DFT results

* amorphous InGaZnO4 (cooled at 270 K/ps), In atom (bonded to 6 O; 2.52 Å from the defect) at interstitial H (charge -1; as a hydroxyl; nearest metals Ga at 2.4 Å, In at 2.5 Å, Zn at 2.5 Å, In at 2.8 Å and In at 2.8 Å): r²SCAN (remark: such values missed their lab check, which had only other elements; a learned potential made the glass; metals trap two of the electrons, and in HSE06 such forms are almost never as stable as charge +1; includes a lasting rearrangement of the glass) quadrupole coupling C_Q of ¹¹⁵In -137 MHz, field-gradient asymmetry η 0.16